Compound & Space group & Method & Result \\
\hline
monoclinic copper manganese iron oxide (Cu$_4$MnFeO$_6$) & Cm & r2SCAN+U & crystallographic density D$_x$ 5.63 g/cm^3; energy above the convex hull of competing phases 22 meV per atom \\
orthorhombic indium gallium oxide (InGa$_3$O$_6$) & Pna2$_1$ & r²SCAN & crystallographic density D$_x$ 6.34 g/cm^3; energy above the convex hull of competing phases 34 meV per atom; energy of cohesion 4.79 eV per atom \\
tetragonal molybdenum nitride (MoN$_8$) & P4/mcc & r²SCAN & crystallographic density D$_x$ 2.09 g/cm^3; energy of cohesion 4.80 eV per atom; density of states at the Fermi level 0.133 per eV per atom \\
L12 Fe$_3$Ge & - & r²SCAN & crystallographic density D$_x$ 8.11 g/cm^3; energy above the convex hull of competing phases -17 meV per atom; energy of cohesion 4.54 eV per atom; density of states at the Fermi level 0.35 per eV per atom \\
tetragonal lanthanum copper oxide (La$_2$Cu$_2$O$_5$) & P4$_2$/m & r2SCAN+U & crystallographic density D$_x$ 6.57 g/cm^3; energy above the convex hull of competing phases 24 meV per atom \\
SrIrO3 & Cmcm & r²SCAN & crystallographic density D$_x$ 8.86 g/cm^3; energy of cohesion 5.33 eV per atom; density of states at the Fermi level 0.275 per eV per atom \\
triclinic copper vanadium oxide (Cu$_2$VO$_5$) & P-1 & r²SCAN & crystallographic density D$_x$ 4.89 g/cm^3; energy above the convex hull of competing phases 65 meV per atom; energy of cohesion 4.76 eV per atom \\
SrAu5Al2As & P1 & r²SCAN & crystallographic density D$_x$ 11.27 g/cm^3; energy above the convex hull of competing phases 62 meV per atom; energy of cohesion 3.73 eV per atom; density of states at the Fermi level 0.23 per eV per atom \\
tetragonal lanthanum zinc oxide (LaZnO$_2$) & P4mm & r²SCAN & crystallographic density D$_x$ 6.62 g/cm^3; energy above the convex hull of competing phases 87 meV per atom; energy of cohesion 5.39 eV per atom; density of states at the Fermi level 0.05 per eV per atom \\
tetragonal lanthanum cobalt sulfide (La$_2$Co$_2$S$_5$) & P-4m2 & r2SCAN+rVV10 & crystallographic density D$_x$ 4.60 g/cm^3; energy above the convex hull of competing phases 82 meV per atom; energy of cohesion 5.31 eV per atom \\
trigonal intermetallic VRhGa$_2$ & P-3m1 & r²SCAN & crystallographic density D$_x$ 8.14 g/cm^3; energy above the convex hull of competing phases 68 meV per atom; energy of cohesion 4.40 eV per atom; density of states at the Fermi level 0.51 per eV per atom \\
hexagonal calcium tantalum tungsten carbide (CaTaWC) & P6$_3$mc & r²SCAN & crystallographic density D$_x$ 10.13 g/cm^3; energy above the convex hull of competing phases 554 meV per atom; energy of cohesion 6.20 eV per atom; density of states at the Fermi level 0.46 per eV per atom \\
YBiCo2Se5 & #11 & r2SCAN+U+rVV10 & crystallographic density D$_x$ 6.04 g/cm^3 \\
trigonal iron titanium oxide (Fe$_7$Ti$_4$O$_{18}$) & P3 & r2SCAN+U & crystallographic density D$_x$ 4.45 g/cm^3; energy above the convex hull of competing phases 107 meV per atom \\
tetragonal beryllium cadmium tin arsenide (BeCdSn$_2$As$_4$) & I-42m & r2SCAN+rVV10 & crystallographic density D$_x$ 5.53 g/cm^3; energy above the convex hull of competing phases 10 meV per atom; energy of cohesion 3.26 eV per atom \\
monoclinic Mg$_{13}$Cd$_2$Zn$_3$Ni$_3$O$_{21}$ & Cm & r2SCAN+U & crystallographic density D$_x$ 5.09 g/cm^3; energy above the convex hull of competing phases 49 meV per atom \\